Simulation summary

Pt2PdMn3 (P3m1) / r2SCAN+rVV10 (remark: not the ground state) / net magnetization 2.15 Bohr magnetons per atom
CoFe6 (No. 166) / DFT-PBEsol / net magnetization 2.24 Bohr magnetons per atom
antiperovskite tetramanganese nitride (No. 221) / DFT (LDA) / net magnetization 0.33 Bohr magnetons per atom [experiment: saturation moment per atom = 0.192 μB (0 K)]
diiron silicide (Fe2Si) (No. 164), +1.6% uniaxial strain along [0001], other dimensions held / DFT (r2SCAN) (remark: doubtful) / net magnetization 0.67 Bohr magnetons per atom
Mg2Pt9Ir (P4/mmm) / HISS (remark: doubtful) / net magnetization 0.40 Bohr magnetons per atom
FeO6Pb2W (No. 225) / DFT-PBEsol / net magnetization 0.40 Bohr magnetons per atom
CoFeMn2P4 (No. 82) / BEEF-vdW / net magnetization 0.28 Bohr magnetons per atom
Ti4CrN5 (I4/mmm) / DFT (r2SCAN) / net magnetization 0.24 Bohr magnetons per atom
Pd12Ti2V (No. 87) / DFT-PBEsol / net magnetization 0.12 Bohr magnetons per atom
MgMnNZn2 (No. 123) / DFT (LDA) (remark: not the ground state) / net magnetization 0.46 Bohr magnetons per atom
GdY2Zn6Al6 (Fmmm) / HISS / net magnetization 0.48 Bohr magnetons per atom
Al4AuCo3 (No. 156) / v2-sregTM / net magnetization 0.55 Bohr magnetons per atom
Ag3Al3Co2 (No. 123), at 7.5 GPa / PBEsol+SOC / net magnetization 0.09 Bohr magnetons per atom
CoFe3Nb2 (No. 166) / AM05 / net magnetization 0.72 Bohr magnetons per atom
cubic F6FeZr / DFT-PBEsol / net magnetization 0.50 Bohr magnetons per atom
CrIr6V (No. 123) / DFT (r2SCAN) / net magnetization 0.21 Bohr magnetons per atom